Calculated properties

[r²SCAN+rVV10] bare Ru(0001), reaction Hf(NMe2)4 → C8H23HfN4* + H* (by C-H scission; Hf(NMe2)4 = tetrakis(dimethylamido)hafnium) at a full inhibitor layer of butylsilane (bound by SiH3(nBu) → SiC4H10* + H2; 6.3 per nm²), 1.57 nm² cell (remark: not checked against measurements; a surface atom is drawn up, over an unknown barrier; from a constrained structure, not a true saddle; the inhibitors move aside, over an unknown barrier; the reference layer relaxed to a lower form): ETS relative to the separated reactants = 6.65 eV, activation energy from the adsorbed state = 7.32 eV, ETS(inhibited) − ETS(uninhibited), each at its best site = 10.23 eV
[transition-state theory on optB88-vdW//r²SCAN+rVV10] bare Cu(111), reaction [C8H20NSi]* + Ru(EtCp)2 → EtCp* + [C8H20NSi]Ru(EtCp)* (Ru(EtCp)2 = bis(ethylcyclopentadienyl)ruthenium) at a full inhibitor layer of butyl(dimethylamino)dimethylsilane (bound by SiMe2(nBu)(NMe2) → SiC8H20N* + ½ H2; 1.3 per nm²), 1.48 nm² cell, gas at 10 Pa (remark: not checked against measurements; an unconfirmed saddle; with estimated vibrations): log10 of the forward rate constant from the adsorbed state (s⁻¹) at 250 °C = -11.0
[transition-state theory on HSE06-D3(BJ)//r²SCAN+rVV10] amorphous HfO2 with 6.7 OH per nm², reaction O-H* + HfCl4 → O-HfCl3* + HCl at a full inhibitor layer of 1,2,4-triazole (bound by triazole + OH* → C2H2N3* + H2O; 4.2 per nm²), 1.19 nm² cell, gas at 10 Pa (remark: not checked against measurements; from a constrained structure, not a true saddle; one patch of a glass that a learned potential made; with estimated vibrations): lg(r_net / s⁻¹) per site, competing pathways excluded, T = 150 °C = -20.3, lg(r_net / s⁻¹) per site, competing pathways excluded, T = 250 °C = -14.0, lg(r_net / s⁻¹) per site, competing pathways excluded, T = 350 °C = -11.5
[transition-state theory on rev-vdW-DF2//r²SCAN+rVV10] bare W(110), reaction W(CO)6 → W(CO)5* + CO* at a full inhibitor layer of aniline (bound by aniline → C6H6N* + ½ H2; 2.7 per nm²), less one molecule per cell,, 1.48 nm² cell, gas at 10 Pa (remark: not checked against measurements; from a constrained structure, not a true saddle; other bonds change too; the top may be a constrained point on the way into the layer; with estimated vibrations): lg(r_net / s⁻¹) per site, competing pathways excluded, T = 150 °C = 2.7, lg(r_net / s⁻¹) per site, competing pathways excluded, T = 250 °C = 2.1, lg(r_net / s⁻¹) per site, competing pathways excluded, T = 350 °C = 1.7
[r²SCAN+rVV10] amorphous SiO2 film surface with an areal OH density of 4.1/nm², reaction Si(OH)(OtBu)3 → C12H27O4Si* + H* (by O-H scission, and then H2O leaves to the gas; Si(OH)(OtBu)3 = tris(tert-butoxy)(hydroxy)silane) at a full inhibitor layer of (dimethylamino)trimethylsilane (bound by SiMe3(NMe2) + H* → SiC3H9* + C2H7N; 2.8 per nm²), cell footprint 1.45 nm² (remark: not checked against measurements; a higher saddle may lie on the way; an unconfirmed saddle; one patch of a glass that a learned potential made; the slab has a lower form): ETS relative to the separated reactants = 2.12 eV, activation energy from the adsorbed state = 2.86 eV, ETS(inhibited) − ETS(uninhibited), each at its best site = 2.39 eV
[transition-state theory on optB88-vdW//r²SCAN+rVV10] pristine TiN(100), MoO2Cl2 adsorbed on a full inhibitor layer of 1-octanethiol (bound by OctSH → C8H17S* + ½ H2; 5.6 per nm²), less one molecule per cell,, lateral cell area 1.78 nm², under 10 Pa of gas (remark: not checked against measurements; the adsorbed precursor has a lower state, perhaps behind a barrier; the reference layer relaxed to a lower form; with estimated vibrations): lg θeq for molecular adsorption at 400 °C, with no reactions considered = -9.2
[rev-vdW-DF2//r²SCAN+rVV10] bare (110) face of molybdenum, reaction MoO2Cl2 → MoO2Cl* + Cl* at a full inhibitor layer of benzoic acid (bound by PhCOOH → C7H5O2* + ½ H2; 2.0 per nm²), less one molecule per cell,, cell footprint 1.54 nm² (remark: not checked against measurements): adsorbed-product state energy with respect to the isolated reactants = -5.11 eV
[transition-state theory on r²SCAN+rVV10] wurtzite CoO(0001) with 5.7 bridging OH per nm² (a model of cobalt's native oxide), MoO2Cl2 adsorbed on a full inhibitor layer of aniline (bound by aniline + OH* → C6H6N* + H2O; 3.6 per nm²), less one molecule per cell,, 1.40 nm² cell (remark: not checked against measurements; with estimated vibrations): Arrhenius activation energy of molecular desorption at 400 °C = 2.16 eV, log10 of the pre-exponential factor for molecular desorption in s⁻¹ at 400 °C = 17.7, common logarithm of k_des in s⁻¹ for the molecularly adsorbed species leaving intact at 250 °C = -3.1, common logarithm of k_des in s⁻¹ for the molecularly adsorbed species leaving intact at 400 °C = 1.5, common logarithm of k_des in s⁻¹ for the molecularly adsorbed species leaving intact at 550 °C = 4.5